orthorhombic silicon carbodiimide nitride (Si2CN4) (Aea2), titanium-on-carbon substitution (Ti_C) by r2SCAN → Bader charge of the Ti atom (defect charge +2) 2.03 e, Bader charge of the Ti atom (defect charge +1) 1.98 e, Bader charge of the Ti atom (defect charge 0) 1.94 e, Bader charge of the Ti atom (defect charge -1) 1.94 e, Bader charge of the Ti atom (defect charge -2) 1.91 e, Bader charge of the Ti atom (defect charge -3) 1.67 e
rhombohedral Bi2Te3 (R-3m), interstitial Ti by r2SCAN+rVV10 → Bader charge of the Ti atom (defect charge +4) 1.54 e, Bader charge of the Ti atom (defect charge +3) 1.44 e, Bader charge of the Ti atom (defect charge +2) 1.28 e